Calculated properties

compound & system & method & remark & result \\
\hline
LaZn4/ZnO(0001) contact & - & DFT (r2SCAN) & - & interface energy -2.12 J/m² \\
P-4m2 Ga2AsP(112) [zincblende (110)]/P-4m2 AlGaAs2(100) [zincblende (110)] interface, fit 4 & - & r2SCAN+rVV10 & - & work of separation 1.94 J/m²; shortest distance across 2.38 Å; interface dipole 0.11 eV \\
Ca0.5Pb0.5SnO3/AgNbO3, coherently strained to (001)-oriented SrTiO3 & - & a dielectric-dependent hybrid + spin-orbit coupling & this method failed a lab check: barrier for electrons & electron barrier from the first layer into the second -1.401 eV \\
1L h-BN/Re(10-10) interface & - & r2SCAN+rVV10 & - & unrelaxed work of separation 0.737 J/m²; spacing 2.926 Å; work function of the contact 4.808 eV; change of vacuum level on adding the sheet -1.099 eV \\
a-Ga0.7Zr0.3O1.65/Ge & - & r2SCAN with hybrid band edges & a learned potential made the glass; this method failed its lab check & electron barrier 1.096 eV; hole barrier 3.588 eV \\
Im-3m Nb(110) on I41/amd HfSiO4(110) & - & r2SCAN+rVV10 & - & shortest distance across 2.29 Å; interface dipole 0.52 eV \\
amorphous Zr0.8Ho0.2O1.9 on 4H-SiC & - & r2SCAN with hybrid band edges & a learned potential made the glass; 4f levels left out & hole barrier 2.196 eV \\
film of I-42d ZnGeAs2(110) on I-42d MgSiAs2(110) & - & r2SCAN+rVV10 with dielectric-dependent hybrid r2SCAN band edges & not checked against measurements & valence offset (film less substrate) 0.74 eV; conduction offset (film less substrate) -0.26 eV \\
Fe3Cr on amorphous ZrO2 & - & r2SCAN with HSE06 band edges & a learned potential made the glass; doubtful & hole barrier 3.75 eV \\
Ir(111) on top of CaMoO4(112) (scheelite structure) & - & r2SCAN+rVV10 & - & spacing 1.89 Å \\
Ge substituting for Ga at the Pt(110)/β-Ga2O3(100) interface & 1.89×10¹⁴ atoms/cm² & DFT (r2SCAN) & a lone dopant may differ; an idealized interface; this method failed its lab check on Si and Ge & electron barrier 0.44 eV; hole barrier 2.58 eV \\
LuSi on Si(111), with segregated N & - & r2SCAN with HSE06 band edges & this method failed its lab check & electron barrier 0.39 eV; hole barrier 0.73 eV \\
film of I-42d AgGaS2(110) on F-43m GaP(110) & - & hybrid DFT (HSE06) & this method missed its lab check & valence offset (film less substrate) -0.32 eV; conduction offset (film less substrate) -0.26 eV \\
P6_3/mmc Zr(0001)/Pm-3m NdB6(111) interface & - & r2SCAN+rVV10 & - & work of separation 3.09 J/m²; shortest distance across 2.33 Å; contact potential 0.28 eV \\
I-42d CdGeAs2(110) on Pna21 BiInO3(100) & - & r2SCAN+rVV10 & - & work of separation 1.13 J/m²; shortest distance across 1.79 Å; interface dipole 0.04 eV \\
Fm-3m Al(100)/I-42d MgGeAs2(110) contact & - & r2SCAN+rVV10 with HSE06 band edges & this method failed a lab check: a barrier's change between two metals on one substrate & electron barrier 0.65 eV; hole barrier 0.87 eV \\